DFT results

| Crystal | System | Method | Remark | Al Bader charge (ground state) [e] | Final-state partial charge on Al from Bader analysis, including the charge of the core hole [e] | Adsorbate's uptake of Bader electrons in response to core ionisation (overstates the charge transfer) |
|---|---|---|---|---|---|---|
| hydroxylated α-Al2O3(0001), with 15.3 bridging OH per nm² | Al atom (in CH3AlCl; bonded to C and Cl, and to 3 O of the surface) of the adsorbed product of the step O-H* + AlMe2Cl → O-AlMeCl* + CH4, coverage 0.73 per nm² | r²SCAN on r²SCAN+rVV10 geometries | the product may have lower forms | 2.43 | 2.67 | 0.33 |